Calculated properties

tetragonal Ba4GeS5 (space group I4, No. 79), under 2 GPa | DFT-LDA | cell volume per atom: 28 Å^3/atom
cubic VZn3 (space group Pm-3m, No. 221) | r2SCAN meta-GGA | E_f: -0.1 eV/atom
tetragonal BeCu2SnTe4 (space group I-42m, No. 121) | r2SCAN meta-GGA | density ρ: 5.878 g/cm³ | average nearest-neighbor distance ⟨d_NN⟩: 2.542 Å | lattice constant a: 5.986 Å | lattice parameter c: 12.07 Å | mean Sn-site bond distance (CN = 4): 2.814 Å
tetragonal Mg4RhAg (space group P4/mmm, No. 123) | MACE-MPA-0 (machine-learned potential) | E_f: -0.3 eV/atom